DFT results

[harmonic transition-state theory on rev-vdW-DF2] surface reaction IrH(CO)4_ads → Ir(CO)4_ads + H_ads on Ir(111) with 7.8 × 10¹⁴ cm⁻² of preadsorbed O, 1.03 nm² cell (remark: this method missed its lab check on clean surfaces' barriers; the layer rearranges into a higher form than its reference, and a lower one may exist; an adsorbed state may be short-lived; may be too fast, as any rise to the separated fragments isn't counted): log10(k1/s⁻¹), forward step, T = 200 °C = 12.6, log10(k1/s⁻¹), forward step, T = 300 °C = 12.7, log10(k1/s⁻¹), forward step, T = 400 °C = 12.7
[harmonic transition-state theory on r2SCAN+rVV10//rev-vdW-DF2] bond scission of adsorbed CH3CHCH that gives CH2CHCH* and H* on rhodium (100) (remark: the same calculation in rev-vdW-DF2 missed its lab check on barriers): log10(k1/s⁻¹), forward step, T = 200 °C = 11.1, log10(k1/s⁻¹), forward step, T = 300 °C = 11.3, log10(k1/s⁻¹), forward step, T = 400 °C = 11.5, log10 of the reverse rate constant in s⁻¹ at 300 °C, per site at unit coverages = 6.5
[harmonic transition-state theory on rev-vdW-DF2] Mo–acac bond cleavage in Mo(acac)2 adsorbed on Mo(111) yielding surface-bound Mo(acac) and acac fragments, acac: acetylacetonate (remark: this method missed its lab check on barriers; an earlier saddle may be higher): log10(k1/s⁻¹), forward step, T = 200 °C = 10.5, log10(k1/s⁻¹), forward step, T = 300 °C = 10.9, log10(k1/s⁻¹), forward step, T = 400 °C = 11.2, log10 of the reverse rate constant in s⁻¹ at 300 °C, per site at unit coverages = 9.1
[harmonic transition-state theory on r2SCAN+rVV10//rev-vdW-DF2] step CH3CH2I* → C2H5* + I* on hfac-precovered Ru(0001) (1.3 hfac/nm²), 1.59 nm² cell, hfac: hexafluoroacetylacetonate (remark: the same calculation in rev-vdW-DF2 missed its lab check on clean surfaces' barriers; further bonds break past the saddle): log10(k1/s⁻¹), forward step, T = 200 °C = 10.3, log10(k1/s⁻¹), forward step, T = 300 °C = 10.8, log10(k1/s⁻¹), forward step, T = 400 °C = 11.1, log10 of the reverse rate constant in s⁻¹ at 300 °C, per site at unit coverages = -4.1